Calculated properties

DFT (PBEsol) gives the (10-10) face of rhombohedral Sr2NH (strontium nitride hydride) [R-3m, rhombohedral] (5.4 Å thick film) an IP of 2.2 eV.